Bi$_{17}$As$_{2}$ [No. 12]; r2SCAN+rVV10; ρ × λ 35.0 10⁻¹⁶ Ω m²; resistivity times electron mean free path along the axis where the product is smallest 27.9 10⁻¹⁶ Ω m²; ρλ along the worst axis 47.1 10⁻¹⁶ Ω m²; current spin polarization (I$_{maj}$ − I$_{min}$)/(I$_{maj}$ + I$_{min}$) 0.00 %
Mo$_{8}$O$_{15}$N [No. 1]; DFT (r2SCAN); ρ × λ 27.3 10⁻¹⁶ Ω m²; resistivity times electron mean free path along the axis where the product is smallest 21.8 10⁻¹⁶ Ω m²; ρλ along the worst axis 35.4 10⁻¹⁶ Ω m²; current spin polarization (I$_{maj}$ − I$_{min}$)/(I$_{maj}$ + I$_{min}$) 0.00 %
PtAuTe4 [P-3m1]; r2SCAN+rVV10; ρ × λ 18.3 10⁻¹⁶ Ω m²; resistivity times electron mean free path along the axis where the product is smallest 16.2 10⁻¹⁶ Ω m²; ρλ along the worst axis 24.8 10⁻¹⁶ Ω m²; current spin polarization (I$_{maj}$ − I$_{min}$)/(I$_{maj}$ + I$_{min}$) 0.00 %
Pd$_{2}$CuZn$_{2}$Al [No. 26]; DFT (r2SCAN); ρ × λ 9.6 10⁻¹⁶ Ω m²; resistivity times electron mean free path along the axis where the product is smallest 9.0 10⁻¹⁶ Ω m²; ρλ along the worst axis 10.1 10⁻¹⁶ Ω m²; current spin polarization (I$_{maj}$ − I$_{min}$)/(I$_{maj}$ + I$_{min}$) 0.00 %
Ti$_{9}$Ge$_{7}$ [No. 121]; DFT (r2SCAN); ρ × λ 34.3 10⁻¹⁶ Ω m²; resistivity times electron mean free path along the axis where the product is smallest 19.5 10⁻¹⁶ Ω m²; ρλ along the worst axis 55.1 10⁻¹⁶ Ω m²; current spin polarization (I$_{maj}$ − I$_{min}$)/(I$_{maj}$ + I$_{min}$) 0.00 %
RhTe2 [Pnma]; DFT (PBEsol); ρ × λ 34.6 10⁻¹⁶ Ω m²; resistivity times electron mean free path along the axis where the product is smallest 20.0 10⁻¹⁶ Ω m²; ρλ along the worst axis 74.5 10⁻¹⁶ Ω m²; current spin polarization (I$_{maj}$ − I$_{min}$)/(I$_{maj}$ + I$_{min}$) 0.00 %
Na5As3 [P4/mmm]; DFT (r2SCAN); ρ × λ 17.1 10⁻¹⁶ Ω m²; resistivity times electron mean free path along the axis where the product is smallest 11.4 10⁻¹⁶ Ω m²; current spin polarization (I$_{maj}$ − I$_{min}$)/(I$_{maj}$ + I$_{min}$) 0.00 %
Lu$_{5}$RhAu$_{9}$ [No. 107]; DFT (r2SCAN); ρ × λ 22.4 10⁻¹⁶ Ω m²; resistivity times electron mean free path along the axis where the product is smallest 18.7 10⁻¹⁶ Ω m²; ρλ along the worst axis 36.6 10⁻¹⁶ Ω m²; current spin polarization (I$_{maj}$ − I$_{min}$)/(I$_{maj}$ + I$_{min}$) 0.00 %
La$_{8}$Ti$_{3}$W$_{13}$O$_{51}$ [No. 156]; DFT (r2SCAN); ρ × λ 35.3 10⁻¹⁶ Ω m²; resistivity times electron mean free path along the axis where the product is smallest 23.5 10⁻¹⁶ Ω m²; current spin polarization (I$_{maj}$ − I$_{min}$)/(I$_{maj}$ + I$_{min}$) 0.00 %
TaVCo$_{2}$Si$_{2}$ [No. 31]; DFT (r2SCAN); ρ × λ 56.9 10⁻¹⁶ Ω m²; resistivity times electron mean free path along the axis where the product is smallest 38.9 10⁻¹⁶ Ω m²; ρλ along the worst axis 94.1 10⁻¹⁶ Ω m²; current spin polarization (I$_{maj}$ − I$_{min}$)/(I$_{maj}$ + I$_{min}$) 0.00 %
Y$_{3}$NiRh$_{2}$ [No. 164]; DFT (r2SCAN); ρ × λ 11.7 10⁻¹⁶ Ω m²; resistivity times electron mean free path along the axis where the product is smallest 11.6 10⁻¹⁶ Ω m²; ρλ along the worst axis 11.8 10⁻¹⁶ Ω m²; current spin polarization (I$_{maj}$ − I$_{min}$)/(I$_{maj}$ + I$_{min}$) 0.00 %
Lu3As2Se [Immm]; r2SCAN+rVV10; ρ × λ 21.4 10⁻¹⁶ Ω m²; resistivity times electron mean free path along the axis where the product is smallest 20.0 10⁻¹⁶ Ω m²; ρλ along the worst axis 23.4 10⁻¹⁶ Ω m²; current spin polarization (I$_{maj}$ − I$_{min}$)/(I$_{maj}$ + I$_{min}$) 0.00 %
Cr3Si-type Nb$_{3}$Si; DFT (r2SCAN); ρ × λ 9.5 10⁻¹⁶ Ω m²; resistivity times electron mean free path along the axis where the product is smallest 9.5 10⁻¹⁶ Ω m²; ρλ along the worst axis 9.5 10⁻¹⁶ Ω m²; current spin polarization (I$_{maj}$ − I$_{min}$)/(I$_{maj}$ + I$_{min}$) 0.00 %
LiCu$_{12}$Al$_{16}$ [No. 217]; DFT (PBEsol); ρ × λ 14.1 10⁻¹⁶ Ω m²; resistivity times electron mean free path along the axis where the product is smallest 14.1 10⁻¹⁶ Ω m²; ρλ along the worst axis 14.1 10⁻¹⁶ Ω m²; current spin polarization (I$_{maj}$ − I$_{min}$)/(I$_{maj}$ + I$_{min}$) 0.00 %
NaCoAs [No. 129]; DFT (r2SCAN); ρ × λ 19.6 10⁻¹⁶ Ω m²; resistivity times electron mean free path along the axis where the product is smallest 14.7 10⁻¹⁶ Ω m²; ρλ along the worst axis 60.3 10⁻¹⁶ Ω m²; current spin polarization (I$_{maj}$ − I$_{min}$)/(I$_{maj}$ + I$_{min}$) 0.00 %
In$_{3}$SnO$_{6}$ [No. 206]; DFT (r2SCAN); ρ × λ 39.8 10⁻¹⁶ Ω m²; resistivity times electron mean free path along the axis where the product is smallest 39.8 10⁻¹⁶ Ω m²; ρλ along the worst axis 39.8 10⁻¹⁶ Ω m²; current spin polarization (I$_{maj}$ − I$_{min}$)/(I$_{maj}$ + I$_{min}$) 0.00 %